Simulation summary

| Compound | Space group | Case | measured | Method | Result |
|---|---|---|---|---|---|
| YBiTe8 | P4mm | - | - | rev-vdW-DF2 | volume 31.5 Å³/atom |
| Bi2Sb2Te3 | R-3m | temperature: 300, doping: 20 | - | a constant relaxation time in r²SCAN with spin-orbit coupling | Seebeck coefficient with 10²⁰ electrons per cm³ at 300 K from the bands alone -121 μV/K; Seebeck coefficient with 10²⁰ holes per cm³ at 300 K from the bands alone 80 μV/K |
| GaBiCl6 | P1 | - | - | r²SCAN+rVV10 | density 3.59 g/cm³; energy above competing phases 12 meV/atom; cohesive energy 2.96 eV/atom |
| Nb2LiSe4 | P-3m1 | - | - | r²SCAN+D4 | volume 19.8 Å³/atom |
| Pd2LiNa | P-6m2 | - | - | DFT-PBEsol | phonon-limited resistivity at 300 K along the best direction 3.39 μΩ cm; ratio of the highest to the lowest resistivity by direction 2.18; phonon-limited resistivity at 77 K by Ziman's formula 0.70 μΩ cm; rise of the phonon-limited resistivity with temperature at 300 K 0.36 % per K; Drude lifetime of the electrons at 300 K 32.2 fs; plasma energy in PBEsol 6.07 eV |
| KCeBO6Te | R3 | - | - | DFT-HSE06 | calculated least direct gap 3.30 eV |
| beta-K2SO4-type Cs2SeO4 | - | - | - | DFT-r2SCAN | magnetic moment 0.00 μB/atom |
| MgK2F4 | I4/mmm | - | density = 2.88 g/cm³ (pycnometry) | r²SCAN+rVV10 | density 2.93 g/cm³; energy above competing phases -1 meV/atom; cohesive energy 4.47 eV/atom |